First-principles data

r²SCAN gives SrGa$_{4}$ (I4/mmm) a bulk modulus of 58 GPa.
r²SCAN+U predicts that CuCrO$_{4}$ (copper(II) chromate) (Cmcm) has a bulk modulus of 82 GPa.
r²SCAN+rVV10 gives Nd4Al2O9 (P21/c) a bulk modulus of 129 GPa.
r²SCAN gives hexagonal BCo4Tm (P6/mmm) a bulk modulus of 174 GPa.
r²SCAN predicts that zinc-blende SnGe has a bulk modulus of 54 GPa.
r²SCAN predicts that K$_{2}$TiO$_{3}$ (potassium metatitanate) (Cmcm) has a bulk modulus of 62 GPa.
r²SCAN predicts that Ir3Sn5 (P21/c) has a bulk modulus of 121 GPa.
r²SCAN+rVV10 gives Na$_{2}$ZnSiO$_{4}$ (sodium zinc orthosilicate) (Pc) a bulk modulus of 87 GPa.
r²SCAN predicts that TmCoGe (Pnma) has a bulk modulus of 103 GPa.
r²SCAN gives TiV$_{3}$N$_{4}$ (Pm-3m) a bulk modulus of 281 GPa.
r²SCAN+rVV10 predicts that NbFeSb (niobium iron antimonide) (F-43m) has a bulk modulus of 184 GPa.
r²SCAN predicts that ScNbNi$_{2}$Sn$_{2}$ (R3m) has a bulk modulus of 129 GPa.
r²SCAN+rVV10 gives NbSeSCl2 (C2/m) a bulk modulus of 30 GPa.
r²SCAN gives Ba$_{3}$TaAs$_{3}$O (Pnma) a bulk modulus of 41 GPa.
r²SCAN predicts that Sm$_{3}$ZnO (Cmcm) has a bulk modulus of 71 GPa.
r²SCAN gives Sr$_{2}$Zn$_{7}$Al (P-4m2) a bulk modulus of 57 GPa.